Q: What does r2SCAN+rVV10//rev-vdW-DF2 give for the reaction Al(N(CH3)2)(MeCp)* → Al(MeCp)* + N(CH3)2* on Al-terminated D023-ZrAl3(110) (remark: this method puts whole depositions too far uphill)?
A: The surface reaction energy ΔE, each adsorbate in its own cell is -0.18 eV.

Task: estimate the r2SCAN+rVV10//rev-vdW-DF2 result for the reaction ZrBr2* → ZrBr* + Br* on Si-terminated ZrSi2(021) (axes c < a < b) (remark: this method puts whole depositions too far uphill).
Answer: surface reaction energy ΔE, each adsorbate in its own cell 0.00 eV

Q: What does RPBE//rev-vdW-DF2 give for the reaction CH3NH* → CH3N* + H* on Al/Cu-terminated θ-CuAl2(101) (remark: not checked against measurements)?
A: The surface reaction energy ΔE, each adsorbate in its own cell is 0.10 eV.

Q: What does rev-vdW-DF2 give for the reaction SiHCl3* → SiHCl2* + Cl* on Si-terminated TaSi2(10-12) precovered with 11.8 Si per nm² (1.53 nm² cell) (remark: not checked against measurements)?
A: The surface reaction energy ΔE, each adsorbate in its own cell is -1.07 eV.